Calculated properties

chalcopyrite zinc silicon arsenide, 300 K by r2SCAN meta-GGA -> frequency below which heat is carried (50%) 50 cm-1, frequency below which heat is carried (90%) 116 cm-1
La2W2O9 (space group P-1) by r2SCAN meta-GGA -> percent change of axes for 1 percent of volume (a) 0.17, percent change of axes for 1 percent of volume (b) 0.54, percent change of axes for 1 percent of volume (c) 0.25